TbPd₄Cd₃ [Im-3m, cubic] by r²SCAN (remark: 4f moments left out) → net magnetic moment μ 0.00 Bohr magnetons per atom